With DFT-HSE06, we obtain for H2HoI [R-3m] (remark: 4f levels left out) a calculated minimum direct energy gap of 2.71 eV and a calculated SOC-corrected band gap of 2.25 eV.
Calculations on Al22Mg7O40 [Cm] with DFT-HSE06 yield a calculated minimum direct energy gap of 5.65 eV, a density of 3.62 g/cm3 and an energy above the convex hull of competing phases of 43 meV atom⁻¹.